Calculated properties

Calculations on Mo₂BC (molybdenum borocarbide) (Cmcm, #63) with BLYP yield a longitudinal speed of sound of 7.73 km/s, a transverse speed of sound of 4.37 km/s and a Debye temperature of 653 K. In the lab, it shows a Debye temperature of 529 K (complex orthorhombic, calorimetric, nominal composition).